Simulation summary

According to PET-OMAD, anharmonic (SCPH), static frequency at 300 K, on a structure that the potential relaxed and DFT didn't, orthorhombic BMoW in Fmmm, orthorhombic (temperature: 300) has a static frequency of the lowest optical mode at Γ at 300 K by SCPH in a learned potential of 20 cm⁻¹.
At the PET-OMAD, anharmonic (SCPH), static frequency at 300 K, on a structure that the potential relaxed and DFT didn't level, willemite (zinc orthosilicate) (temperature: 300) shows a static frequency of the lowest optical mode at Γ at 300 K by SCPH in a learned potential of 69 cm⁻¹.
At the PET-OMAD, anharmonic (SCPH), static frequency at 300 K, on a structure that the potential relaxed and DFT didn't level, Y8HfTi3Sn4O28 in P2/m (temperature: 300) shows a static frequency of the lowest optical mode at Γ at 300 K by SCPH in a learned potential of -27 cm⁻¹.
At the PET-OMAD, anharmonic (SCPH), static frequency at 300 K, on a structure that the potential relaxed and DFT didn't level, cubic antiperovskite Ca3NSb (temperature: 300) shows a static frequency of the lowest optical mode at Γ at 300 K by SCPH in a learned potential of 115 cm⁻¹.